According to PBEsol, antimony as a solute on the (111) face of Cu in Fm-3m (unreconstructed, with the B step (close-packed, with a triangular microfacet), on the vicinal (332) surface with terraces 11.7 Å wide, one Sb per 7.6 Å of step, with Sb as an adatom on the terrace, in an hcp hollow) (remark: converged only to about 0.04 eV) has a change in work function (Φ − Φ_clean) of -0.03 eV.

At the r²SCAN-D4/SMD//B3LYP-D4 level, the gallium silicate model compound SiF3-OGa(OH)2(H2O) undergoing H3PO4-facilitated Si–O hydrolysis in water (3 further explicit waters, etchant at 1 mol/L, associative path) (remark: this method missed its lab check; the vibrations don't confirm a saddle; the metal has fewer neighbors than in many solids, so may react far more easily than its film; the metal may hold too few waters; forms with a further bridge, which can be much lower, were left out) shows an activation free energy at 25 °C (largest rise from the reactants or any earlier minimum, on or off the pathway) of 35.7 kJ/mol and a log10 of the reaction rate per bond in 1/s from the Eyring equation at 25 °C with 1 M etchant of 6.5.

According to RPBE on r²SCAN geometries, Ti on Zr's site in amorphous Zr41Si11N48 (mean over sites) (remark: not checked against measurements; a learned potential made the glass; sites were chosen for an easy hop of the host's atom) has an attractive interaction energy with a neighbouring Zr vacancy (negative if repulsive) of -0.11 eV, a migration barrier into a neighboring Zr vacancy of 1.59 eV and a vacancy-assisted diffusion activation energy measured from the Zr self-diffusion value (difference of migration barriers, less the binding to the vacancy) of -0.12 eV.

At the r2SCAN level, an In atom (bonded to 6 O at 2.08 to 2.56 Å) in amorphous InGaO_x (In/Ga = 3/1) (defect-free, quenched sample 6) (remark: such values missed their lab check, which had only other elements; a learned potential made the glass; the sign means little, as η is near 1) shows a quadrupole coupling constant C_Q of ¹¹⁵In of -174 MHz and a quadrupolar asymmetry parameter ηQ of 0.91.